First-principles data

RuRhNi$_{2}$Cu$_{8}$ (space group I4/mmm, No. 139) was studied in PET-OMat-S (machine-learned potential), where its isotropic aggregate V$_{S}$ equals 2.461 km/s and its Debye temperature derived from elastic moduli equals 359.2 K.

ScAlInTe$_{4}$ (space group Imma, No. 74) was studied in BLYP (remark: doubtful: it includes the strain energy of another functional's geometry), where its ΔH$_{f}$ equals -0.7 eV atom⁻¹.

Within HSE06, the (010) facet of Sn$_{3}$Si$_{6}$C (space group Imm2, No. 44) (film thickness 5.9 Å) (remark: doubtful: it includes the strain energy of another functional's geometry) is found to have a specific surface energy of 1.1 J/m².

Substitutional oxygen on the fluorine site (O$_\text{F}$) in perovskite potassium iron(II) fluoride (O doping level: 16.7%) was studied in PBEsol (remark: doubtful: the result may have an error that comes from the set-up or the analysis), where its maximum atom-resolved spin moment equals 3.557 μ_B.

Within r2SCAN+SOC, P substituting for N (site 2 of 5) in Zr5Ti3N8 (space group P4/mmm) (6.25% P) is found to have an electronic DOS in a window of about ±0.4 eV centered on the Fermi energy of 0.390 states/eV per atom.

The (110) facet of BaYIn$_{2}$ (space group P4/mmm, No. 123) (film thickness 8.3 Å) was studied in PET-OMat-S (machine-learned potential), where its specific surface energy equals 0.5 J/m².

A neutral vacant carbon site (Va$_\text{C}$) (site 1 of 2) in Hf$_{4}$Ti$_{2}$Al$_{3}$C$_{3}$ (space group C2/c, No. 15) (periodic cell with 24 atoms) was studied in AM05, where its electronic DOS in a window of about ±0.4 eV centered on the Fermi energy equals 0.476 states/eV per atom.

Cd$_{2}$Mg$_{3}$ZnS$_{6}$ (space group Pm, No. 6) was studied in PET-OMAD-S (machine-learned potential), where its ΔH$_{f}$ equals -1.1 eV atom⁻¹.

The (11$\bar{2}$0) facet of LiAuH$_{2}$ (space group R$\bar{3}$m, No. 166) (film thickness 7.8 Å) was studied in PBEsol, where its specific surface energy equals 0.4 J/m².

Within HSE06+D3(BJ), substitutional iodine on the sulfur site (I$_\text{S}$) (site 2 of 3) in ordered Ga$_{0.625}$Al$_{0.375}$Se$_{0.625}$S$_{0.375}$ (space group P3m1, No. 156) (I doping level: 11.1%) is found to have a calculated maximum bandgap in the neighbourhood of the Fermi energy of 1.661 eV and a calculated energy of the lowest unoccupied state relative to the highest occupied state of 0.000 eV.

Within LDA, Ag2PbBr4 (space group C2/m) is found to have an electron effective mass m* of 0.43 m₀.

ordered Sn$_{0.5}$Ge$_{0.5}$Se (space group P2$_{1}$/c, No. 14) was studied in r2SCAN+rVV10, where its atomic volume equals 25 Å³/atom.

Within PBEsol, neutral hydrogen in an interstitial position (H$_\text{i}$) in plutonium(III) oxysulfide (space group P$\bar{3}$m1, No. 164) (periodic cell with 30 atoms) is found to have a total spin moment m$_{s}$ of the cell of 59 μ_B and a maximum atom-resolved spin moment of 4.189 μ_B.

Within mBEEF, neutral boron in an interstitial position (B$_\text{i}$) in Y$_{6}$BiSe$_{5}$ (space group C2/m, No. 12) (36 atoms per supercell, pure elements as reference) (remark: doubtful: it includes the strain energy of another functional's geometry) is found to have an E$_{f}$ of 2.5 eV.

Within LDA, RbKCuAs (space group Ama2) (remark: doubtful: it includes the strain energy of another functional's geometry) is found to have a ΔH$_{f}$ of -0.3 eV atom⁻¹.

Within r²SCAN, substitutional antimony on the sulfur site (Sb$_\text{S}$) (next to 1 Cr, 2 Ga and 1 Mg) in MgCrGaS$_{4}$ (space group Imma, No. 74) (sublattice concentration 1/16) (remark: doubtful: the moment doesn't fit the electron count, so bands are partly filled on this k-mesh) is found to have a total spin moment m$_{s}$ of the cell of 11.67 μ_B and a maximum atom-resolved spin moment of 2.939 μ_B.